DFT results

Compound & Space group & Case & Theory & Remark & Result \\
\hline
reactant complex of the gas-phase addition Ta((CH3)3CN)(N(CH3)2)3 + CH3OH → Ta((CH3)3CNH)(N(CH3)2)3(CH3O) & - & calculated as a singlet & PW6B95-D3(BJ)//ωB97X-D3(BJ) & not checked against measurements & enthalpy relative to the separated reactants at 298 K -26.7 kJ mol⁻¹ \\
isolated neutral Na–Cu atom pair & - & most stable electronic state found within the spin-unrestricted approach & scalar-relativistic r2SCAN & spin-contaminated, so the true ground state's may differ & Nα − Nβ at R = 0.9 Å 0.00; Nα − Nβ at R = 1 Å 0.00; Nα − Nβ at R = 1.1 Å 0.00 \\
Al substituting for Sc at the asymmetric 35.4° grain boundary (1 -4 1)/(-11 -4 5) (Σ27) in L12 Al3Sc & - & lowest-energy configuration found, 1.88 antisites/nm² & r2SCAN + Landauer transport & this method missed its lab check on pure metals' clean boundaries; includes any change in the boundary's own structure & change in specific resistance relative to the clean grain boundary -0.063 fΩ m² \\
gallium nitride & - & nitrogen self-interstitial, spin magnetic moments of 2 and 1 μB in charge states +1 and 0, respectively & DFT-r2SCAN & such barriers missed their lab check, and real ones can be far lower & Eb (Marcus), electron capture, q = +1 0.00 eV; Marcus barrier for hole capture in charge state 0 0.10 eV \\
Si(001)-(2×1):Cl & - & reaction SiH3(g) + Cl* → SiH3Cl(g) (abstraction by a radical) at a surface Ge atom next to Ge, lateral cell area of 2.36 nm² & transition-state theory on HSE06-D3(BJ)//r2SCAN+rVV10 with a ωB97M-V cluster correction & r2SCAN+rVV10 missed its lab check on barriers; a barrierless path may exist & log10 of the reaction rate per free site in s⁻¹ from the gas at 1 Torr and 400 °C 4.2; log10 of the reaction rate per free site in s⁻¹ from the gas at 1 Torr and 600 °C 4.2; log10 of the reaction rate per free site in s⁻¹ from the gas at 1 Torr and 800 °C 4.2; log10 of the reaction rate per free site in s⁻¹ from the gas at 1 Torr and 1000 °C 4.3 \\
amorphous In-Ga-Zn oxide (In:Ga:Zn = 2:1:3) & - & In atom (bonded to 5 O; 3.57 Å from the defect) at an O vacancy (charge 0; the missing O was bonded to 1 In, 2 Ga and 1 Zn; nearest metals Ga at 1.5 Å, In at 1.9 Å, Zn at 2.0 Å, Ga at 2.4 Å and In at 3.2 Å) & DFT-r2SCAN & such values missed their lab check, which had only other elements; a learned potential made the glass & ¹¹⁵In nuclear quadrupole coupling constant (C_Q) 192 MHz; electric field gradient asymmetry parameter 0.42 \\
TiO2 in the rutile structure with Nd on 2 of the Ti sites and 1 O site left vacant in 8 formula units & - & most stable configuration found, fully relaxed cell, P1 symmetry, parent rutile axes a ≤ b, monodomain response at 0 K and fixed strain & r2SCAN+rVV10 with PBEsol's Born charges and ε∞ & this method missed its lab check; the rutile cell is partly reconstructed; undoped rutile TiO2 comes out much too soft & min. principal dielectric constant (static) 12.6; middle eigenvalue of the static dielectric tensor 24.1; maximum static dielectric eigenvalue ε_max 31.5 \\
H-decorated O vacancy near the interface of amorphous Al2O3 on amorphous InGaZn4O7 & - & depth in a-InGaZn4O7 = 2.2 Å, relative to interface 1 & DFT-r2SCAN & one site in one model; a lower structure may be missing; the passivant doesn't stay bonded at the defect; includes a wider rearrangement of the stack; its depth differs with its charge; not checked against measurements & E_bind of H (isolated-atom reference, positive = stable against loss of the atom), EF at the amorphous InGaZn4O7 VBM 3.85 eV; Eb(H) at EF = midgap of a-InGaZn4O7 (vs. free H atom, Eb > 0 means bound) 3.19 eV \\
silicon & - & substitutional zinc neighboring interstitial fluorine, charge 0, spin 1/2, about Cs symmetry, nucleus: Si with 1 Zn at 2.32 Å and 3 Si at 2.32 to 2.35 Å, 4.12 Å from the atom with the most spin, mean of 2 alike & PBEsol on HSE06 geometries & - & net spin within the atom's Voronoi cell 0.037 electrons \\
fluorinated wurtzite ZnO(0001), with 5.6 bridging F per nm² & - & - & HSE06//r2SCAN+rVV10 & the slab has an unscreened polarization field; a thin slab's edges, which may be those of its other face & valence band edge energy on the absolute vacuum scale -7.65 eV; conduction band edge position with respect to the vacuum level -4.71 eV \\
Si–O scission by 2 HF(aq) in the Si(OSiH3)F2-OSiH3 cluster representing SiO2 & - & associative route in 1 M pre-associated etchant with 3 extra explicit solvent waters & ωB97M-V/C-PCM//B3LYP-D4 & this method missed its lab check; the change with temperature is unreliable & base-10 logarithm of the per-bond Eyring rate in s⁻¹ at 80 °C and a pre-associated etchant concentration of 1 mol L⁻¹ 2.5 \\
diniobium nitride & P-31m & molybdenum diffusing interstitially & DFT-r2SCAN & - & net atomic charge of Mo from Bader analysis, lowest-energy state -0.96 e; m_Mo, lowest-energy state 0.0 Bohr magnetons; relaxation volume in the lowest-energy state 19.9 Å³; shortest Mo–Nb interatomic distance in the most stable configuration 2.21 angstrom \\
the gas-phase dissociative ionization e⁻ + GaBrI → GaI + Br⁺ + 2 e⁻ & - & - & CCSD(T)//ωB97X-D3(BJ) & not checked against measurements & thermodynamic energy threshold E_thr at 0 K 13.27 eV \\
amorphous In-Ga-O with In:Ga = 3:1 & - & O atom (bonded to 3 In; 3.08 Å from the defect) at an O vacancy holding one H (charge -1; as H on metal; the missing O was bonded to 1 In and 2 Ga; nearest metals Ga at 1.7 Å, Ga at 1.9 Å, In at 2.0 Å, In at 3.2 Å and Ga at 3.2 Å) & DFT-r2SCAN & such values missed their lab check; a learned potential made the glass; it may ionize in a larger cell; metals trap two of the electrons, and in HSE06 such forms are almost never as stable as charge +1 & ¹⁷O quadrupolar coupling constant C_Q 5.31 MHz; electric field gradient asymmetry parameter 0.33 \\
clean TiN(100) & - & reaction Ru(dmbd)(CO)3 → Ru(dmbd)(CO)2* + CO* (Ru(dmbd)(CO)3 = tricarbonyl(2,3-dimethylbutadiene)ruthenium) at a full inhibitor layer of trimethoxy(propyl)silane (bound by Si(nPr)(OMe)3 → SiC5H13O2* + CH3O*; 1.7 per nm²), slab cell with a surface area of 1.78 nm² & rev-vdW-DF2//r2SCAN+rVV10 & not checked against measurements; an unconfirmed saddle; its electronic state is in doubt & Ea from the adsorbed state 1.65 eV \\
H_i in low-density a-InGaZnO4 (ρ = 4.75 g/cm³) & - & charge 0, H coordinated to In at 2.30 Å, nearest-neighbour O of H at 2.24 Å & DFT-r2SCAN & a learned potential made the glass & q_Bader(H) -0.08 e \\
Ga-doped SiGe (F-43m, 8.7×10²⁰ cm⁻³, 3.7% of Ge sites substituted) & - & alloy with chemical order, periodic uncharged dopants, r2SCAN-optimized lattice of the undoped material, site-symmetry group -43m & DFT-r2SCAN & not checked against measurements & ⟨dNN⟩ around Ga 2.381 angstrom; deviation of the gallium position from the ideal site 0.00 angstrom; mean undoped-host bond length at the substitution site 2.402 angstrom \\
3C-silicon carbide & - & cadmium replacing carbon, q = +1, S = 3/2, without phonon–carrier scattering, n_def = 1×10²⁰ cm⁻³ & r2SCAN + T-matrix and Boltzmann transport & this method missed its lab check on dopants that give free carriers; the defect's scattering is probably a little low; leaves out scattering by the defect's spin or reorientation; may not be converged in the phonon mesh & phonon thermal conductivity at 300 K with mean free paths limited to 20 nm by boundary scattering 28.6 W m-1 K-1; phonon thermal conductivity at 300 K with mean free paths limited to 100 nm by boundary scattering 61.8 W m-1 K-1; phonon thermal conductivity at 300 K with mean free paths limited to 1000 nm by boundary scattering 102 W m-1 K-1 \\
amorphous SiO2 with 4.1 OH per nm² & - & (cyclopentadienyl)tris(dimethylamido)hafnium adsorbed on a full inhibitor layer of butyltrihydroxysilane (bound by Si(nBu)(OH)3 + H* → SiC4H11O2* + H2O; 2.8 per nm²), 1.45 nm² cell & ωB97M-V//r2SCAN+rVV10 & not checked against measurements; one patch of a glass that a learned potential made; the slab has a lower form & energy of molecular adsorption, with negative values meaning bound -1.13 eV \\
the reaction Ru(CO)4* + O* → Ru(CO)3* + CO2* on Ru(0001) & - & - & harmonic transition-state theory on RPBE//rev-vdW-DF2 & only an estimate, as no saddle converged & log10 of the forward rate constant in s⁻¹ at 200 °C, per site at unit coverages -4.0; log10 of the forward rate constant in s⁻¹ at 300 °C, per site at unit coverages -0.9; log10 of the forward rate constant in s⁻¹ at 400 °C, per site at unit coverages 1.3; log10 of the reverse rate constant in s⁻¹ at 300 °C, per site at unit coverages 6.0 \\
amorphous Ga-Zn-O with Ga:Zn = 1:5 & - & Zn atom (with a share of the trapped electrons; neighbours O at 2.02, 2.03 and 2.10 Å; nearest metal Ga at 2.52 Å; 1.68 Å from the defect) at an O vacancy (charge 0; the missing O was bonded to 1 Ga and 2 Zn; nearest metals Ga at 1.6 Å, Zn at 1.7 Å, Zn at 2.4 Å, Zn at 2.8 Å and Zn at 2.8 Å) & HSE06 on r2SCAN geometries & such values missed their lab check; a learned potential made the glass & nuclear quadrupole coupling constant C_Q of ⁶⁷Zn 11.9 MHz; electric field gradient asymmetry parameter 0.17 \\
hydroxylated α-Al2O3(0001), with 15.3 bridging OH per nm² & - & band of the bend of OH bonded to two Al (the highest in wavenumber of 5 such; one mode per cell) at the reacting site after the step O-H* + MoCl5 → O-MoCl4* + HCl, 1.4 nm² cell & DFT-PBEsol & such values missed their lab check in r2SCAN+rVV10; the product may have lower forms & harmonic vibrational wavenumber ν̃ 954 cm-1 \\
zinc blende GaN co-doped with 4.17% Mg and 4.17% Hf on the cation sites & - & unstressed, disorder represented by a single Ga44Mg2Hf2N48 quasirandom cell & DFT (LDA) & not checked against measurements & ΔE vs. wurtzite (B4) 24.5 meV per formula unit \\
MoP & P-6m2 & free-standing 0.84 nm thick (10-10) film, 6 atomic layers, unlike faces with the top one P-terminated, with 9.7 Cl atoms/nm² adsorbed in an ordered layer on the top face & DFT-r2SCAN & - & relaxed interlayer distance between layers 1 and 2 from the top 1.053 angstrom; relaxed interlayer distance between layers 2 and 3 from the top 1.861 angstrom; relaxed interlayer distance between layers 3 and 4 from the top 0.955 angstrom \\